| Compound | Functional | Remark | log₁₀ of the charge carried by compensating defects in e per cm³ |
|---|---|---|---|
| sodium-doped SnO with a dopant concentration of 10^17.5 cm⁻³, grown at 450 °C and anion share 1 | VASP (PBEsol) | an upper limit | 12 |
| beryllium-doped BAs with a dopant concentration of 10^17 cm⁻³, grown at 900 °C and anion share 1 | VASP (PBEsol) | an upper limit | 12 |
| sodium-doped Cu₂O with a dopant concentration of 10^18 cm⁻³, grown at 1000 °C and anion share 1 | HSE06 defect energies in mass-action equilibrium | - | 14.98 |
| gallium-doped silicon grown at 900 °C with a dopant concentration of 10^18 cm⁻³ | HSE (25% exact exchange in Si, 33% in Ge) defect energies with mass action | an upper limit | 12 |
| beryllium-doped GaP with a dopant concentration of 10^17 cm⁻³, grown at 900 °C and anion share 0.5 | Our DFT code (r2SCAN) | an upper limit | 12 |
| gallium-doped germanium grown at 900 °C with a dopant concentration of 10^19.92 cm⁻³ | VASP (PBEsol) | an upper limit | 12 |
| Ge, doped with 10^20.41 cm⁻³ Ga and 10^20 cm⁻³ Sn, grown at 750 °C | HSE (25% exact exchange in Si, 33% in Ge) defect energies in mass action | an upper limit | 12 |
| boron-doped silicon grown at 1200 °C with a dopant concentration of 10^20.16 cm⁻³ | HSE (25% exact exchange in Si, 33% in Ge) defect energies with mass action | an upper limit | 12 |
| CuI with 35% CuBr, doped with 10^17.5 cm⁻³ Li, grown at 250 °C with anion share 1 | HSE (33% exact exchange) defect energies in mass action | an upper limit | 12 |
| WS2, doped with 10^20.32 cm⁻³ Nb, grown at 1050 °C with anion share 0.6 and 10^−3.5 bar of hydrogen, annealed at 600 °C | Our DFT code (r2SCAN) | hydrogen from H2 or its compound with the anion, whichever gives it the lower chemical potential; an upper limit | 12 |
| CuGaO₂ grown at 560 °C with copper share 1 and anion share 0.66, incorporating 22% CuScO₂ and 10^20.46 magnesium dopant atoms per cm³ | VASP (PBEsol) | - | 14.8 |
| GeSi:Ga (40% Si, N_Ga = 10^17.2 cm⁻³, T_growth = 900 °C) | VASP (PBEsol with hybrid band edges) | an upper limit | 12 |
| zinc-doped GaAs with a dopant concentration of 10^17.4 cm⁻³, grown at 400 °C and anion share 0.5 | HSE (33% exact exchange) defect energies in mass action | an upper limit | 12 |
| beryllium-doped GaSb with a dopant concentration of 10^18.85 cm⁻³, grown at 550 °C and anion share 0.5 | Our DFT code (r2SCAN) | an upper limit | 12 |
| sodium-doped SnS with a dopant concentration of 10^18.4 cm⁻³, grown at 370 °C and anion share 1 | Our DFT code (r2SCAN) | an upper limit | 12 |
| ZnTe incorporating 3% MgTe and 10^18.3 phosphorus atoms per cm³, grown at 1000 °C with anion share 0.55 under a hydrogen pressure of 10^0 bar and subsequently heat-treated at 450 °C | Our DFT code (r2SCAN) | an upper limit | 12 |
| BP, doped with 10^17 cm⁻³ Be, grown at 1100 °C with anion share 0.5 | Our DFT code (r2SCAN) | an upper limit | 12 |
| GaP incorporating 20% GaAs and 10^16.4 beryllium atoms per cm³, grown at 725 °C with anion share 0 under a hydrogen pressure of 10^−1.5 bar and subsequently heat-treated at 375 °C | VASP (PBEsol with hybrid band edges) | an upper limit | 12 |
| hexagonal 4H-SiC with Al at a doping level of 10^17.1 cm⁻³ (growth conditions: 1300 °C, anion share 0.8) | Our DFT code (r2SCAN) | an upper limit | 12 |
| lithium-doped CuI with a dopant concentration of 10^15 cm⁻³, grown at 150 °C and anion share 0.85 | HSE (33% exact exchange) defect energies in mass action | an upper limit | 12 |
| WS2 with 20% MoS2, doped with 10^20.6 cm⁻³ Nb, grown at 1000 °C with anion share 0.8 | HSE06 defect energies with mass action | an upper limit | 12 |
| WSe₂ grown at 900 °C with anion share 0.8, incorporating 20% WS₂ and 10^20.61 tantalum atoms per cm³ | VASP (PBEsol with hybrid band edges) | an upper limit | 12 |
| GaSb incorporating 40% AlSb and 10^17.3 beryllium atoms per cm³, grown at 400 °C with anion share 0.65 under a hydrogen pressure of 10^−3 bar and subsequently heat-treated at 350 °C | HSE (33% exact exchange) defect energies in mass action | an upper limit | 12 |
| niobium-doped WSe₂ with a dopant concentration of 10^20.3 cm⁻³, grown at 1100 °C and anion share 0.8 | HSE06 defect energies in mass action | an upper limit | 12 |